Formula & Symmetry & Case & Functional & Remark & Result \\
\hline
Hg2Zn3S2Te3 & Imm2 & -1% uniaxial strain along [100] & r2SCAN meta-GGA & - & distance from tellurium to the furthest atom in its first coordination sphere 2.798 Å; average transverse strain 0.311 % \\
Zr$_3$PtS$_4$Se$_2$Te$_2$ & P1 & - & rev-vdW-DF2 & doubtful: the gap is so narrow that the bands may be inverted & electron effective mass m* 0.47 m_e \\
VRuIrGa & F-43m & under an applied pressure of 1.5 GPa & DFT (PBEsol) & without LO-TO splitting & top zone-centre optical mode 226 1/cm \\
In$_2$BP$_2$Sb & P3m1 & - & r2SCAN meta-GGA & without LO-TO splitting & top zone-centre optical mode 526 1/cm \\